First-principles data

Si–O bond cleavage in Si(OSiH3)(OH)2-OSiH3 (SiO2 cluster model) by acetic acid in aqueous solution, 3 further explicit waters, etchant at 1 mol/L, associative path by ωB97M-V/SMD//B3LYP-D4 (remark: this method missed its lab check) → Gibbs energy barrier at 25 °C (largest rise from the reactants or any minimum reached first) 77.6 kJ/mol, log10 of the Eyring rate per bond in s⁻¹ (25 °C, 1 mol/L of etchant) -0.8, log10 of the second-order Eyring rate constant per bond in L mol⁻¹ s⁻¹ (25 °C, dilute limit) -0.8
gas-phase oxidative addition Rh(EtCp) + H2 → RhH2(EtCp) by ωB97M-V on a saddle from the learned potential OrbMol-v2 (remark: not checked against measurements; DFT didn't confirm this saddle) → transition-state electronic energy relative to the separated reactants (triplet path, step 1 of 2) -3.4 kJ/mol
Si dangling bond (backed by three O) with added O near the interface of SiO2 on Si(001), 3.1 Å into the amorphous SiO2 from interface 1 by hybrid DFT (HSE06) (remark: one site in one model; shallow levels aren't counted; a lower structure may be missing; the defect moves or rebonds away from this site) → stable charge across the gap of Si -1 e
the gas-phase reaction Sc(nPr)3 → ScH(nPr)2 + propene by ωB97M(2)//PBE0-D3(BJ) (remark: not checked against measurements) → reaction enthalpy at 298 K 108.5 kJ/mol
bare TiN(100), (2,4-dimethylpentadienyl)(ethylcyclopentadienyl)ruthenium adsorbed on a full inhibitor layer of 3-hexyne (bound by hexyne → C6H9* + ½ H2; 2.8 per nm²), less one molecule per cell,, 1.78 nm² cell by transition-state theory on rev-vdW-DF2//r2SCAN+rVV10 (remark: not checked against measurements; its electronic state is in doubt; with estimated vibrations) → Arrhenius activation energy of molecular desorption (250 °C) 0.70 eV, log10 of the rate constant of molecular desorption in s⁻¹ (150 °C) 10.5, log10 of the rate constant of molecular desorption in s⁻¹ (250 °C) 12.2
polar orthorhombic (Pca21) ZrO2, clamped to the polar phase's (001) plane at -2% biaxial strain, in its own lowest orientation by DFT-PBEsol (remark: not checked against measurements) → shortest edge of the pseudocubic cell 4.950 Å, middle edge of the pseudocubic cell 5.152 Å, longest edge of the pseudocubic cell 5.274 Å
AuAl2 [Fm-3m], jump of one host Al atom into a neighboring Al vacancy, 3.01 Å jump with fractional vector 0, 0, 0.5 by PBEsol + a wind-force scattering model (remark: the same calculation in r2SCAN missed its lab check) → electron-wind coefficient K, the wind's effective charge times the resistivity (negative if pushed along the electron flow) (current along the jump) -65 μΩ cm
gaseous Ir(MeCp), name: (methylcyclopentadienyl)iridium by PBE0-D3(BJ)//ωB97X-D3(BJ) (remark: the singlet is spin-contaminated, so the true gap is probably about twice this) → electronic energy of the singlet relative to the triplet 0.27 eV